{"formula": "C4S2F12", "sg": "P21/c", "xc": "a fit to the RPA's screening (on r²SCAN's bands)", "screening parameter μ [Å⁻¹]": 1.41}
{"formula": "defect chalcopyrite zinc aluminum telluride", "xc": "a fit to the RPA's screening (on r²SCAN's bands)", "screening parameter μ [Å⁻¹]": 1.15}
{"formula": "Cd2TeO5", "sg": "C2/c", "xc": "a fit to the RPA's screening (on r²SCAN's bands)", "screening parameter μ [Å⁻¹]": 1.41}
{"formula": "SrBi2O6", "sg": "P-31m", "xc": "a fit to the RPA's screening (on r²SCAN's bands)", "screening parameter μ [Å⁻¹]": 1.32}
{"formula": "enargite-type copper(I) tetrathiophosphate", "xc": "a fit to the RPA's screening (on r²SCAN's bands)", "screening parameter μ [Å⁻¹]": 1.32}
{"formula": "Bi2Ga4S9", "sg": "P21/m", "xc": "a fit to the RPA's screening (on r²SCAN's bands)", "screening parameter μ [Å⁻¹]": 1.26}
{"formula": "ordered Cd0.25Zn0.75Se", "sg": "I-42m", "xc": "a fit to the RPA's screening (on r²SCAN's bands)", "screening parameter μ [Å⁻¹]": 1.21}
{"formula": "BiTa3O9", "sg": "Pnma", "xc": "a fit to the RPA's screening (on r²SCAN's bands)", "screening parameter μ [Å⁻¹]": 1.37}
{"formula": "Ba2ZnN2", "sg": "I4/mmm", "xc": "a fit to the RPA's screening (on r²SCAN's bands)", "screening parameter μ [Å⁻¹]": 1.25}
{"formula": "calcite-type indium(III) borate", "xc": "a fit to the RPA's screening (on r²SCAN's bands)", "screening parameter μ [Å⁻¹]": 1.47}
{"formula": "HgCdSeS", "sg": "R3m", "xc": "a fit to the RPA's screening (on r²SCAN's bands)", "screening parameter μ [Å⁻¹]": 1.18}
{"formula": "ordered Cd0.6Zn0.4Te0.2Se0.8", "sg": "Imm2", "xc": "a fit to the RPA's screening (on r²SCAN's bands)", "screening parameter μ [Å⁻¹]": 1.18}
{"formula": "Li2BaTe2", "sg": "Pnma", "xc": "a fit to the RPA's screening (on r²SCAN's bands)", "screening parameter μ [Å⁻¹]": 1.13}
{"formula": "K3As2Te4", "sg": "P21/c", "xc": "a fit to the RPA's screening (on r²SCAN's bands)", "screening parameter μ [Å⁻¹]": 1.06}
{"formula": "Ag2MgGeTe4", "sg": "I-4", "xc": "a fit to the RPA's screening (on r²SCAN's bands)", "screening parameter μ [Å⁻¹]": 1.12}
{"formula": "CaLa4Si3O13", "sg": "P63", "xc": "a fit to the RPA's screening (on r²SCAN's bands)", "screening parameter μ [Å⁻¹]": 1.40}
{"formula": "Ag2GaAlTe4", "sg": "I-4", "xc": "a fit to the RPA's screening (on r²SCAN's bands)", "screening parameter μ [Å⁻¹]": 1.16}
{"formula": "InO", "sg": "I4/mmm", "xc": "a fit to the RPA's screening (on r²SCAN's bands)", "screening parameter μ [Å⁻¹]": 1.23}
{"formula": "In2Ga4O9", "sg": "C2/m", "xc": "a fit to the RPA's screening (on r²SCAN's bands)", "screening parameter μ [Å⁻¹]": 1.41}
{"formula": "Cu2AlBSe4", "sg": "I-4", "xc": "a fit to the RPA's screening (on r²SCAN's bands)", "screening parameter μ [Å⁻¹]": 1.27}
{"formula": "ordered Mg0.75Zn0.25S", "sg": "Pmn21", "xc": "a fit to the RPA's screening (on r²SCAN's bands)", "screening parameter μ [Å⁻¹]": 1.22}
{"formula": "CdGaSbTe", "sg": "R3m", "xc": "a fit to the RPA's screening (on r²SCAN's bands)", "screening parameter μ [Å⁻¹]": 1.14}
{"formula": "Mg3Al14O24", "sg": "Cm", "xc": "a fit to the RPA's screening (on r²SCAN's bands)", "screening parameter μ [Å⁻¹]": 1.46}
{"formula": "Ga2(SO4)(TeO3)(OH)2", "sg": "P21/m", "xc": "a fit to the RPA's screening (on r²SCAN's bands)", "screening parameter μ [Å⁻¹]": 1.38}